Simulation summary

low-density a-InGaZnO4 (ρ = 4.75 g/cm³), In atom (bonded to 5 O; to 6 O without the defect; 2.52 Å from the defect) at an O vacancy (charge +2; the missing O was bonded to 2 In and 1 Zn; nearest metals In at 2.5 Å, Zn at 2.6 Å, In at 2.7 Å, Ga at 3.3 Å and Ga at 3.6 Å) by r²SCAN (remark: such values missed their lab check, which had only other elements; a learned potential made the glass; the structure isn't a minimum in HSE06; includes a lasting rearrangement of the glass) => nuclear quadrupole interaction constant C_Q(¹¹⁵In) -125 MHz, η (EFG) 0.71
amorphous SiO2 with 4.1 OH/nm², reaction C3H9OSi* + H* → C3H10OSi at a full inhibitor layer of (diethylamino)trimethylsilane (bound by SiMe3(NEt2) + H* → SiC3H9* + C4H11N; 2.8 per nm²), A = 1.45 nm² per cell by rev-vdW-DF2//r²SCAN+rVV10 (remark: r2SCAN+rVV10 missed its lab check on layers' densities and losses; one patch of a glass that a learned potential made; the slab has a lower form) => ΔE_r (products adsorbed on the surface) 1.33 eV, energy change of reaction, with the gaseous product released from the surface 1.95 eV, E_des of the gaseous product 0.62 eV